We ran r²SCAN on a neutral Ge vacancy in Pd4Ga3Ge [R3] (32-atom cell, from the pure elements) and found that its formation energy is 1.04 eV. When a neutral Pd vacancy (site 2 of 5) in ZrTi3Pd12 [P4/mmm] (32-atom cell, from the pure elements) is calculated with MACE-MPA-0 (machine-learned potential), the formation energy is 2.21 eV. When an isolated sheet of monoclinic MoZrTi2Te8 [P2/m, no. 10] (thickness 1 layer) is calculated with LDA (remark: not the ground state; doubtful), the WF is 5.02 eV. We ran GGA-PBEsol on the (110) surface of Zr5RhZn4 [P4/mmm] (9.4 Å film) and found that its DOS near EF (about ±0.2 eV) is 0.965 states/eV per atom. We ran LDA on L12 Cu3Au and found that its DOS near EF (about ±0.4 eV) is 0.291 states/eV per atom. When Mo substituting for Zr in CaZr2Pd9 [P4/mmm] (1 in 4) is calculated with GGA-PBEsol, the substitution energy E_sub is 3.14 eV. When In3GaPSb3 [R3m] is calculated with HSE, the theoretical VBM–CBM gap is 0.00 eV. We ran MS1 on trigonal W6Ta6S12SbTe11 [P31m, no. 157] and found that its DOS near EF (about ±0.4 eV) is 0.488 states/eV per atom. When orthorhombic Al6Au2Pd [Immm, no. 71] is calculated with r²SCAN, the DOS near EF (about ±0.2 eV) is 0.311 states/eV per atom. We ran HSE on Sn substituting for W (site 1 of 2) in Ta3W4N7 [P-6m2] (8.33% Sn) and found that its DOS near EF (about ±0.4 eV) is 0.240 states/eV per atom. We ran LDA on tetragonal Al2PbGaPt12 [I4/mmm, no. 139] (remark: doubtful: it includes the strain energy of another functional's geometry) and found that its alloy formation enthalpy from the P4/mmm parent compounds Pt6PbAl and Pt6GaAl is 11.85 meV per atom. We ran r²SCAN on a neutral Nb vacancy (next to 14 Nb) in Nb5In [P4/mmm] (24-atom cell) and found that its DOS near EF (about ±0.4 eV) is 0.896 states/eV per atom. We ran vdW-DF2 on the (100) surface of CaMgCu [Pbcm] (11.4 Å film) and found that its theoretical VBM–CBM gap is 0.00 eV. We ran HSE on the neutral Va_{Pb} defect (next to 1 S) in monoclinic Pb4SSeTe2 [Pm, no. 6] (simulation box of 32 atoms) and found that its theoretical max. energy gap near EF is 0.524 eV. We ran SOGGA on the Cd_{Bi} defect in orthorhombic Fe4Bi2O9 [Pbam, no. 55] (substitution level 1/4) (remark: not the ground state; doubtful: it includes the strain energy of another functional's geometry) and found that its substitution energy E_sub is 1.15 eV. We ran rVV10 on As substituting for S (site 6 of 8) in Hf2ZrTaS8 [Cm] (1 in 16) and found that its DOS near EF (about ±0.4 eV) is 0.246 states/eV per atom. We ran HSE on the Mn_{Mg} defect in tetragonal NiMgN [P42/mmc, no. 131] (substitution level 1/8) (remark: doubtful) and found that its net μ_spin per cell is 2.995 μB and its maximum local spin moment is 3.824 μB. We ran PET-MAD-S 1.6 (machine-learned potential) on monoclinic TiWSiGe3 [C2, no. 5] (remark: without LO-TO splitting) and found that its maximum zone-center phonon frequency (no LO-TO splitting) is 337 cm^-1. When CrSbS3 [Pnma] is calculated with GGA-PBEsol, the magnetization M is 0.60 μB/atom. When the (111) face of L12 Pt3Co (t_film = 6.6 Å) is calculated with r²SCAN, the maximum local spin moment is 2.301 μB. When the Bi_{Nb} defect in tetragonal Nb4O5 [P42/nmc, no. 137] (substitution level 1/16) is calculated with SevenNet-0 (machine-learned potential), the substitution energy E_sub is 2.44 eV. We ran GGA-PBEsol on the In_{Mg} defect in tetragonal MgLa2CBi [P4/mmm, no. 123] (substitution level 1/6) and found that its substitution energy E_sub is 0.50 eV. When B3 ZnO is calculated with HSE12, the theoretical max. energy gap near EF is 2.896 eV and the theoretical occupied-unoccupied gap is 2.896 eV. In experiments on it, the band gap is 3.27 eV (zinc blende). We ran MACE-MPA-0 (machine-learned potential) on Ta3TiRu4Ni4Pt4 [Immm] and found that its isotropic aggregate VS is 2.965 km s⁻¹ and its Debye temperature derived from elastic moduli is 406.1 K.